DFT results

A surface Hf atom (bonded to 6 O, and to O of the adsorbate; 1.1 Å below the adsorbate-free surface's top heavy atom; one of 2 alike) beside intact adsorbed CO2 on hydroxylated monoclinic HfO2(001), with 7.6 bridging OH per nm² (coverage 0.95 per nm²) was studied in HSE06 ΔSCF on r²SCAN+rVV10 geometries (remark: its lab check passed, but had no case like this; its calibration, in a metal, may not carry over; a bond of the surface opens; less sure for a transition metal in a compound), where its Hf 4f7/2 BE (vs. E_vac of the adsorbate-free surface, one-point calibration to experiment) equals 21.63 eV.